DFT results

formula	symmetry	system	theory	remark	result
anti-aligned HfSe2-on-ZrSe2 bilayer in the AbC BaC registry	-	sites lettered from the bottom, anions in capitals, strained to a common lattice	HSE06 on r2SCAN+rVV10 geometries	not checked against measurements	computed band gap 1.1 eV
Ga-Zn-O in the amorphous phase (Ga:Zn at. ratio 1:5)	-	Zn atom (bonded to 4 O; 3.79 Å from the defect) at an O vacancy (charge 0; the missing O was bonded to 4 Zn; nearest metals Zn at 1.4 Å, Zn at 1.9 Å, Zn at 1.9 Å, Ga at 3.3 Å and Zn at 3.5 Å)	DFT (r2SCAN)	such values missed their lab check; a learned potential made the glass	quadrupole coupling C_Q of ⁶⁷Zn -36.3 MHz; field-gradient asymmetry η 0.72
bare Si0.5Ge0.5(100), with buckled dimers (p(2×2)) versus amorphous SiO2 with 4.1 OH per nm²	-	initial uptake of methylsilane with no inhibitor, precursor at 10 Pa	transition-state theory on r2SCAN+rVV10 (no better than guessing on published processes)	this method missed its lab check on sticking probabilities; first steps on ideal surfaces, not a film's selectivity; one patch of a glass that a learned potential made; the slab has a lower form; this approach missed its lab check on selectivity	log10 of the uptake rate on bare SiGe over that on SiO2 (400 °C) 9.0
electron-induced cleavage of a free Mn(CO)2 molecule into neutral Mn(CO), the CO⁺ fragment ion and 2 outgoing electrons	-	-	PBE0-D3(BJ)//ωB97X-D3(BJ)	not checked against measurements; a ligand is only loosely held, with no true bond	thermochemical threshold energy at 0 K 15.06 eV
MoSi2	I4/mmm, #139	substitutional In on the Mo site	DFT (PBEsol)	not checked against measurements; may not be converged with the cell's size	formation energy relative to that of In's most stable site (extreme Mo-rich limit, where a native defect costs no energy) 6.74 eV; formation energy relative to that of In's most stable site (extreme Si-rich limit, where a native defect costs no energy) 0.00 eV; formation energy relative to that of In's most stable site (chemical potentials midway between their two extremes) 2.43 eV
PF3 adsorbed on Co/Si-terminated CoSi(100) precovered with 15.4 Si per nm²	-	1.17 nm² cell	RPBE//rev-vdW-DF2	the same calculation in rev-vdW-DF2 missed its lab check on clean surfaces	adsorption energy (negative if bound) 0.28 eV; change in adsorption energy from the clean surface (positive if weaker) 1.58 eV
rutile-type TiO2 with 2 substitutional Al on the Ti sublattice and 1 vacancy on the O sublattice per 16-formula-unit cell	-	lowest arrangement found, (101) film clamped to the lattice of SnO2, space group P1	r2SCAN+rVV10	not checked against measurements; the rutile cell can't hold a distortion that may lower it; for one orientation of the dopants	share of O in the valence band edge 0.96; share of Ti in the conduction band edge 0.93; share of O in the conduction band edge 0.07
dissociation of FCN into CN and F in the gas phase	-	parent molecule: cyanogen fluoride	ωB97M-V//ωB97X-D3(BJ)	not checked against measurements	bond dissociation energy at 0 K 5.51 eV
the aqueous cleavage of the Ge-O bond of GeCl(OH)2-OGeH3 (a cluster model of GeO2) by HF2⁻	-	3 further explicit waters, etchant at 1 mol/L, associative path	r2SCAN-D4/SMD//B3LYP-D4	this method missed its lab check; the change with temperature is unreliable	log10 of the Eyring rate per bond in s⁻¹ (80 °C, 1 mol/L of etchant) 7.9
Ag atom adsorbed on free-standing defective graphene with a tetravacancy, one C and its first-neighbour shell being absent	-	where it lands	r2SCAN+rVV10	this method missed its lab check	distance from the sheet's mid-plane 1.38 Å
amorphous In-Ga-Zn-O (In:Ga:Zn = 4:1:1)	-	O atom (neighbours In at 2.10 Å (which has 5 O), Zn at 2.15 Å (4 O), In at 2.15 Å (5 O), In at 2.19 Å (6 O); 2.65 Å from the defect) at an O vacancy holding one H (charge +1; as H on metal; the missing O was bonded to 3 In and 1 Ga; nearest metals In at 2.2 Å, In at 2.3 Å, Zn at 2.8 Å, In at 2.8 Å and Ga at 3.3 Å)	HSE06 on r2SCAN geometries	such values missed their lab check; a learned potential made the glass	quadrupole coupling C_Q of ¹⁷O -2.79 MHz; field-gradient asymmetry η 0.51
bare Cu(111)	-	C atom (bonded to 2 O and C) of intact adsorbed EtCOOH, coverage 1.14 per nm²	PBEsol ΔSCF on r2SCAN+rVV10 geometries	not checked against measurements	core-level C 1s binding-energy shift (relative to C bonded to 2 O and C in gaseous EtCOOH, after adding the adsorbate-free surface's work function) -2.28 eV